First-principles data

r2SCAN run on W₃Ti [Fm3̄m] finished: magnetization M = 0.0 μ_B/atom
r2SCAN run on Nb3V5O20 [P4] finished: magnetization M = 0.0 μ_B/atom
r2SCAN+rVV10 run on Sc4SnSb3 [Pm-3m] finished: magnetization M = 0.0 μ_B/atom
r2SCAN+rVV10 run on monoclinic CaGe₂O₅ finished: magnetization M = 0.0 μ_B/atom
r2SCAN run on Cd₃Ag [I4/mmm] finished: magnetization M = 0.0 μ_B/atom
r2SCAN+rVV10 run on AcKO₂ [P2₁/c] finished: magnetization M = 0.0 μ_B/atom
r2SCAN+rVV10 run on Bi₂Sr₄Te [I4̄2d] finished: magnetization M = 0.0 μ_B/atom
r2SCAN run on NH₄Ga₃F₉ [P6₃mc] finished: magnetization M = 0.0 μ_B/atom
r2SCAN run on Cu₂DySi₂ [I4/mmm] (remark: 4f moments left out) finished: magnetization M = 0.0 μ_B/atom
r2SCAN+rVV10 run on BeHfSi [P6₃/mmc] finished: magnetization M = 0.0 μ_B/atom
r2SCAN run on Sc₃C₄ [I4/m] finished: magnetization M = 0.0 μ_B/atom
r2SCAN run on CdMgS₂ [I4̄2d] finished: magnetization M = 0.0 μ_B/atom